Calculated properties

1. alpha-quartz silicon dioxide (P3_221), fluorine at the oxygen position (F_O), total spin moment of 0 μB in the +1 charge state and 1 μB in the 0 charge state: HISS (remark: one charge is never the lowest (negative U)) configuration-coordinate difference ΔQ between the q = +1 and q = 0 equilibrium geometries 6.12 amu^½ Å, largest shift in atomic position between the relaxed +1 and 0 charge states 0.93 Å
2. isolated neutral Ar–Ca atom pair, lowest state identified, spin-unrestricted SCF: scalar-relativistic Hartree-Fock (remark: unlike r2SCAN's) difference between the numbers of majority- and minority-spin electrons at 0.2 Å 4, difference between the numbers of majority- and minority-spin electrons at 0.35 Å 2, difference between the numbers of majority- and minority-spin electrons at 1 Å 4
3. wurtzite zinc(II) oxide (P6_3mc), pair made of a missing zinc atom and silicon at the zinc position (v_Zn–Si_Zn), charge +1, spin 1/2, about C1 symmetry, nucleus: Zn with 4 O at 1.94 to 2.00 Å, 2.0 Å from the atom with the most spin, the lower in isotropic coupling's size of 2 such: HSE06 CQ(⁶⁷Zn) 17.4 MHz, quadrupole asymmetry parameter 0.47, ∫(ρ↑ − ρ↓) dV over the atom's Voronoi cell 0.004 electrons, Ns↑ − Ns↓ in the atom's PAW sphere -0.004 electrons, spin-up minus spin-down p occupation in the atom's PAW sphere -0.006 electrons, Nd↑ − Nd↓ in the atom's PAW sphere 0.015 electrons
4. aqueous cleavage of the Si-Si bond of Si(OH)-Si across the dimer of a nine-atom cage cut from Si(100) and capped with H (a cluster model of silicon) by F⁻, 3 additional explicit H₂O, etchant at 1 mol L⁻¹, associative reaction path: ωB97M-V/SMD//B3LYP-D4 (remark: this method missed its lab check) reactant complex (RC) electronic energy relative to infinitely separated reactants -52.4 kJ/mol, ΔE‡_el (separated reactants → TS1, Si-F bond formation) 8.7 kJ/mol, relative electronic energy of the first intermediate (adduct, separated reactants = 0) -46.6 kJ/mol, second-transition-state electronic energy ΔE measured from the isolated reactants (Si–Si bond scission) -32.7 kJ/mol, E_elec rel. to isolated reactants (2nd intermediate, bond broken, new group on centre) -52.4 kJ/mol, ΔE(TS3, H transfer) relative to isolated reactants -15.9 kJ/mol
5. a-In–Ga–Zn–O with cation ratio In:Ga:Zn = 5:1:3, O atom (bonded to 4 In; 2.50 Å from the defect) at an O vacancy (charge +2; the missing O was bonded to 2 In and 2 Zn; nearest metals In at 2.4 Å, Zn at 2.5 Å, Zn at 2.5 Å, In at 2.7 Å and Zn at 3.0 Å): LAK on r²SCAN geometries (remark: such values missed their lab check; a learned potential made the glass) ¹⁷O quadrupole coupling C_Q (eQV_zz/h) 3.66 MHz
6. amorphous In-Ga-Zn oxide (In:Ga:Zn = 2:1:1), In atom (bonded to 5 O; 2.58 Å from the defect) at an O vacancy holding two H (charge +2; as one H on metal and a hydroxyl; the missing O was bonded to 4 In; nearest metals In at 2.0 Å, In at 2.3 Å, In at 2.4 Å, In at 2.7 Å and In at 3.6 Å): r2SCAN (remark: such values missed their lab check, which had only other elements; a learned potential made the glass) ¹¹⁵In NQCC (C_Q) 76 MHz, η (EFG) 0.73
7. gaseous CHFBrI, name: bromofluoroiodomethane: r²SCAN-D4//ωB97X-D3(BJ) (remark: not checked against measurements) adiabatic IE with rearrangement upon ionization 9.47 eV, vertical EA 0.25 eV, adiabatic EA (anion relaxes to weakly associated fragments) 1.50 eV, anion vertical detachment energy (anion consists of loosely bound fragments) 3.25 eV
8. cubic Al3Lu (Pm-3m), lutetium-on-aluminum antisite defect (Lu_Al): r2SCAN relaxation volume V_rel calculated with a supercell of 216 lattice sites 17.6 Å³, shortest defect–Al distance 2.99 Å, Bader charge on the Lu point-defect atom 1.04 e
9. gas-phase reaction Sc(OtBu)3 → Sc(OH)(OtBu)2 + Me2C=CH2: CCSD(T)//PBE0-D3(BJ) (remark: not checked against measurements) heat of reaction at 298 K (ΔH, negative if exothermic) 69.9 kJ/mol
10. a-In–Ga–Zn–O with cation ratio In:Ga:Zn = 2:3:1, In atom (neighbours O at 2.11, 2.11, 2.14, 2.17 and 2.19 Å; nearest metal Zn at 2.88 Å; 4.65 Å from the defect) at an O vacancy (charge +1; the missing O was bonded to 2 In and 1 Ga; nearest metals In at 2.3 Å, In at 2.4 Å, Ga at 2.9 Å, In at 3.0 Å and Zn at 3.4 Å): HSE06 on r²SCAN geometries (remark: not checked against measurements; a learned potential made the glass; it may ionize in a larger cell; this method's Ga and In couplings were 30 to 70% too small in two measured radicals; the isotropic part lacks core polarization; this form is never the stable one in HSE06) isotropic hyperfine parameter a for In-115 256 MHz, weakest principal hyperfine coupling to the indium-115 nucleus 255 MHz, principal ¹¹⁵In hyperfine coupling constant of intermediate magnitude 256 MHz, largest-magnitude principal value of the ¹¹⁵In hyperfine tensor 257 MHz
11. 12.5 cat.% La + 6.25 cat.% Si co-doped tetragonal ZrO2 (P42/nmc) with compensating O vacancies on 3.12% of O sites, fully relaxed, single Zr26La4Si2O62 SQS: PBEsol (remark: not checked against measurements; the tetragonal cell is distorted, and is tetragonal only on average) mean high-frequency relative permittivity 5.24
12. cubic gallium(III) nitride (F-43m), anti-phase boundary on the (110) plane, sheared in-plane away from the ideal structure, repeat length 30 Å: TASK on r²SCAN geometries (remark: not checked against measurements) calculated bandgap narrowing 0.901 eV, valence-band offset relative to the perfect crystal (positive when the edge is higher) 0.852 eV, conduction band offset relative to the perfect crystal (positive upward) -0.049 eV
13. hexafluoroacetylacetone (enol) adsorbed on fluorinated α-Al2O3(0001), with 15.3 bridging F per nm², not dissociated, surface concentration 0.73E14 cm-2: r²SCAN+rVV10 (remark: not checked against measurements) adsorption energy (negative if bound) -0.57 eV
14. glassy InGaZnO4, Ga atom (bonded to 5 O; to 6 O without the defect; 2.08 Å from the defect) at an O vacancy (charge +2; the missing O was bonded to 1 In, 1 Ga and 1 Zn; nearest metals Ga at 2.1 Å, Zn at 2.1 Å, In at 2.5 Å, Ga at 3.0 Å and Zn at 3.4 Å): r2SCAN (remark: such values missed their lab check; a learned potential made the glass) ⁷¹Ga NMR quadrupolar coupling parameter C_Q 12.3 MHz, η (EFG) 0.33
15. a shorted capacitor of tetragonal (P4mm) PbTiO3 (001) between SrO-ended SrRuO3(001) electrodes, 13 cation planes thick, ending in TiO2, cubic perovskite SrRuO3 strained to fit the film, abrupt single-domain model, polarity named as it started: TASK on r²SCAN+rVV10 geometries (remark: not checked against measurements; the film lost most of its polarization as it relaxed; sensitive to spin) out-of-plane electric field in the film (negative when opposite to the polarization) -2.5 MV/cm
16. interstitial C at the coincidence interface of Si-terminated CoSi2(111) with Ru(0001), one solute atom per 0.86 nm², matched at 7:13 surface cells, rotated by 5.2°, Ru strained by 2% and 2%: r2SCAN (remark: this method missed its lab check; an idealized interface, with no sites tried inside the Ru; the conductor would break within itself first) Rice-Wang embrittlement energy per solute atom, signed negative for embrittlers and positive for cohesion enhancers, solute ending up on the Ru fracture surface -0.63 eV, areal change in interface separation energy caused by the solute, solute left on the Ru surface -0.12 J/m^2
17. gaseous SiClI3, name: chlorotriiodosilane: ωB97X-D3(BJ) Hirshfeld partial charge on silicon 0.20 e, Hirshfeld partial charge on chlorine -0.09 e, Hirshfeld atomic charge of each I -0.04 e
18. hexagonal HfCo6Ge6 (P6/mmm), relaxed using the r2SCAN functional: PBEsol ρ₀λ product along a (constant mean free path approximation) 34.2 ×10⁻¹⁶ Ω m², resistivity–mean free path product for transport along c, constant-λ approximation 7.92 ×10⁻¹⁶ Ω m², ρ0λ from the directionally averaged conductivity in the constant-mean-free-path approximation 16.2 ×10⁻¹⁶ Ω m²
19. a-GaZnO (Ga:Zn = 1:5), Zn atom (neighbours O at 1.94, 2.02 and 2.02 Å; nearest metal Zn at 2.73 Å; 1.82 Å from the defect) at an O vacancy (charge +1; the missing O was bonded to 1 Ga and 2 Zn; nearest metals Zn at 1.7 Å, Zn at 1.8 Å, Ga at 2.5 Å, Zn at 2.7 Å and Zn at 2.8 Å): LAK on r²SCAN geometries (remark: not checked against measurements; a learned potential made the glass; the isotropic part lacks core polarization; this form is never the stable one in HSE06) A_iso(⁶⁷Zn) 192 MHz, smallest-magnitude principal component of the zinc-67 hyperfine interaction 180 MHz, intermediate-magnitude principal value of the ⁶⁷Zn hyperfine tensor 183 MHz, largest-magnitude principal component of the zinc-67 hyperfine interaction 214 MHz
20. aqueous [Zn(NO3)2(H2O)4], octahedral, singlet, ligand bound by 2 O; ligand, in any protonation state: nitrate: B3LYP-D4/C-PCM with no outer waters distance between zinc and the coordinating oxygen of the ligand 2.159 Å, shortest Zn–OH2 bond length 2.102 Å, longest Zn–OH2 bond length 2.124 Å
21. fluorine incorporated in place of oxygen in an amorphous oxide of In, Ga and Zn in the atomic ratio 1:3:2, on the oxygen site formerly bound to gallium at 1.84 and 2.01 Å and to zinc at 1.98 and 2.16 Å: r2SCAN (remark: a learned potential made the glass; not checked against measurements; one site in one model) charge-state transition level (+/−) under the CBM -0.75 eV
22. conversion of adsorbed AlH(CH3)2Cl and adsorbed Ti(CH3)Cl2 into adsorbed Al(CH3)2Cl and adsorbed TiH(CH3)Cl2 on Al-terminated Al3Ti(110): harmonic transition-state theory on r²SCAN+rVV10//rev-vdW-DF2 (remark: the same calculation in rev-vdW-DF2 missed its lab check on barriers; an adsorbate has partly split; the program warned about an electronic state; only an estimate, as no saddle converged) log₁₀(k_−1/s⁻¹), reverse step, per site with θ = 1 for each reacting adsorbate, T = 300 °C 3.2
23. gas-phase reaction SiEtF3 → SiHF3 + C2H4: CCSD(T)//PBE0-D3(BJ) (remark: not checked against measurements) single-step barrier height in enthalpy at 298 K 366.2 kJ/mol
24. isolated neutral Re–Pt atom pair, pair potential normalized to the Coulomb repulsion of the bare nuclei, lowest electronic state obtained: scalar-relativistic r²SCAN (remark: not checked against measurements; lacks spin-orbit coupling, which matters here) screening function at an interatomic distance of 1.1 Å 0.00242, screening function at an interatomic distance of 1.2 Å 0.00161, screening function at an interatomic distance of 1.3 Å 0.00106, screening function at an interatomic distance of 1.4 Å 0.000681, screening function at an interatomic distance of 1.5 Å 0.000422, screening function at an interatomic distance of 1.6 Å 0.000246